Calculated properties

| formula | symmetry | functional | result |
|---|---|---|---|
| niobium metal | Im-3m | PBE+SOC | DOS near E$_F$ (about ±0.4 eV) 1.409 states/eV per atom |
| WZrN$_2$ | P-6m2 | DFT-PBE | volume per atom 12.9 Å³ per atom |